crystal, case, functional, remark, quadrupole coupling C_Q of ¹¹⁵In [MHz], field-gradient asymmetry η
reduced-density amorphous InGaZnO4 (ρ = 4.75 g cm⁻³), "In atom (bonded to 5 O; 2.61 Å from the defect) at interstitial H (charge -1; as a hydroxyl; nearest metals Ga at 2.4 Å, In at 2.5 Å, In at 2.6 Å, In at 2.8 Å and Ga at 3.0 Å)", r2SCAN, "such values missed their lab check, which had only other elements; a learned potential made the glass; it may ionize in a larger cell; metals trap two of the electrons, and in HSE06 such forms are almost never as stable as charge +1", -175, 0.72